Simulation summary

Formula & System & Method & Remark & Result \\
\hline
3C-SiC (F-43m) with N on 0.926% of the Si sites (4.5×10²⁰ cm⁻³) & periodic array of neutral dopants, at the undoped r2SCAN lattice, site symmetry 3m, no spin-orbit coupling & DFT (r2SCAN) & not checked against measurements & magnetic moment per dopant 1 μB; magnetic moment on N 0.19 μB; magnetic moment on N's neighbors 0.29 μB \\
nitrogen-doped Si$_{3}$Ge (P-4m2) with [N_Si] = 1.5×10²¹ cm⁻³ (4.17% of that sublattice) & ordered alloy, periodic array of neutral dopants, site beside 4 Si, at the undoped r2SCAN lattice, site symmetry m, no spin-orbit coupling & HSE06 on r2SCAN geometries & not checked against measurements; another form is close in energy, and other methods may prefer it & magnetic moment per dopant 1 μB; magnetic moment on N 0.05 μB; magnetic moment on N's neighbors 0.23 μB \\
2H-MoSe2 (P63/mmc) with N on 1.56% of the Se sites (5.0×10²⁰ cm⁻³) & bulk layered crystal, periodic array of neutral dopants, at the undoped r2SCAN+rVV10 lattice, no spin-orbit coupling & TASK on r2SCAN+rVV10 geometries & not checked against measurements; its carriers are neither clearly free nor bound & magnetic moment per dopant 0.82 μB; magnetic moment on N 0.15 μB; magnetic moment on N's neighbors 0.03 μB \\
W-doped InGaZnO$_{4}$ (R3m, 6.25% of In sites, 7.7×10²⁰ cm⁻³) & crystal with Ga and Zn in separate layers, periodic array of neutral dopants, at the undoped r2SCAN lattice, site symmetry 3m, no spin-orbit coupling & LAK on r2SCAN geometries & not checked against measurements; its carriers are neither clearly free nor bound & magnetic moment per dopant 2.53 μB; magnetic moment on W 1.96 μB; magnetic moment on W's neighbors 0.02 μB \\
N-substituted 3C-SiC (F-43m, 1.56% of the Si sublattice, dopant concentration 7.6×10²⁰ cm⁻³) & periodic array of neutral dopants, at the undoped r2SCAN lattice, site symmetry 3m, no spin-orbit coupling & TASK on r2SCAN geometries & not checked against measurements & magnetic moment per dopant 1 μB; magnetic moment on N 0.24 μB; magnetic moment on N's neighbors 0.29 μB \\
GaAs (F-43m) with 6.25% of the Ga atoms replaced by C (1.4×10²¹ cm⁻³) & periodic array of neutral dopants, at the undoped r2SCAN lattice, no spin-orbit coupling & HSE06 on r2SCAN geometries & not checked against measurements; its carriers are neither clearly free nor bound & magnetic moment per dopant 0.50 μB; magnetic moment on C 0.06 μB; magnetic moment on C's neighbors 0.10 μB \\
3C-SiC (space group F-43m) doped with 1.5×10²¹ cm⁻³ B occupying 3.12% of the C sites & periodic array of neutral dopants, at the undoped r2SCAN lattice, no spin-orbit coupling & HSE06 on r2SCAN geometries & not checked against measurements; its carriers are neither clearly free nor bound & magnetic moment per dopant 1 μB; magnetic moment on B 0.15 μB; magnetic moment on B's neighbors 0.10 μB \\
GaN (P63mc) with Ge on 1.39% of the N sites (6.1×10²⁰ cm⁻³) & periodic array of neutral dopants, at the undoped r2SCAN lattice, no spin-orbit coupling & TASK on r2SCAN geometries & not checked against measurements & magnetic moment per dopant 1 μB; magnetic moment on Ge 0.26 μB; magnetic moment on Ge's neighbors 0.15 μB \\
β-Ga$_{2}$O$_{3}$ (C2/m) with substitutional W_Ga at a concentration of 1.6×10²¹ cm⁻³ (4.17% of Ga sites) & periodic array of neutral dopants, site beside 6 O, at the undoped r2SCAN lattice, site symmetry m, no spin-orbit coupling & DFT (r2SCAN) & not checked against measurements; dopant states pin the Fermi level, so the carrier count is an estimate & magnetic moment per dopant 2.82 μB; magnetic moment on W 2.17 μB; magnetic moment on W's neighbors 0.11 μB \\
Si$_{3}$Ge (P-4m2) doped with nitrogen to 7.5×10²⁰ cm⁻³ (6.25% of the germanium sites) & ordered alloy, periodic array of neutral dopants, at the undoped r2SCAN lattice, site symmetry m, no spin-orbit coupling & DFT (r2SCAN) & not checked against measurements; another form is close in energy, and other methods may prefer it & magnetic moment per dopant 1 μB; magnetic moment on N 0.05 μB; magnetic moment on N's neighbors 0.23 μB \\
4H-SiC (P63mc) with B on 0.781% of the C sites (3.8×10²⁰ cm⁻³) & periodic array of neutral dopants, site beside 4 Si (quasi-cubic), at the undoped r2SCAN lattice, site symmetry 3m, no spin-orbit coupling & DFT (r2SCAN) & not checked against measurements; another form is close in energy, and other methods may prefer it; its carriers are neither clearly free nor bound & magnetic moment per dopant 0.50 μB; magnetic moment on B 0.07 μB; magnetic moment on B's neighbors 0.04 μB \\
4H-SiC:In (P63mc, [In] = 1.3×10²¹ cm⁻³, 2.78% of Si sites) & periodic array of neutral dopants, site beside 4 C (hexagonal), at the undoped r2SCAN lattice, site symmetry 3m, no spin-orbit coupling & TASK on r2SCAN geometries & not checked against measurements; another form is close in energy, and other methods may prefer it; its carriers are neither clearly free nor bound & magnetic moment per dopant 0.78 μB; magnetic moment on In 0.07 μB; magnetic moment on In's neighbors 0.26 μB \\
2H-MoTe2 (P63/mmc) with P on 2.08% of the Te sites (5.4×10²⁰ cm⁻³) & bulk layered crystal, periodic array of neutral dopants, at the undoped r2SCAN+rVV10 lattice, no spin-orbit coupling & r2SCAN on r2SCAN+rVV10 geometries & not checked against measurements; its carriers are neither clearly free nor bound & magnetic moment per dopant 0.94 μB; magnetic moment on P 0.16 μB; magnetic moment on P's neighbors 0.19 μB \\
R3m-phase InGaZnO$_{4}$ doped on the Zn site at W/(W + Zn) = 11.1 at.% (1.4×10²¹ W atoms/cm³) & crystal with Ga and Zn in separate layers, periodic array of neutral dopants, at the undoped r2SCAN lattice, site symmetry m, no spin-orbit coupling & HSE06 on r2SCAN geometries & not checked against measurements & magnetic moment per dopant 2.01 μB; magnetic moment on W 1.53 μB; magnetic moment on W's neighbors 0.11 μB \\
B-substituted 3C-SiC (F-43m, 0.926% of the C sublattice, dopant concentration 4.5×10²⁰ cm⁻³) & periodic array of neutral dopants, at the undoped r2SCAN lattice, no spin-orbit coupling & LAK on r2SCAN geometries & not checked against measurements; its carriers are neither clearly free nor bound & magnetic moment per dopant 0.86 μB; magnetic moment on B 0.12 μB; magnetic moment on B's neighbors 0.07 μB \\
Sn-doped InP (F-43m, 6.1×10²⁰ cm⁻³, 3.12% of In sites substituted) & periodic array of neutral dopants, at the undoped r2SCAN+rVV10 lattice, no spin-orbit coupling & LAK on r2SCAN geometries & not checked against measurements; its carriers are neither clearly free nor bound & magnetic moment per dopant 0.59 μB; magnetic moment on Sn 0.10 μB; magnetic moment on Sn's neighbors 0.18 μB \\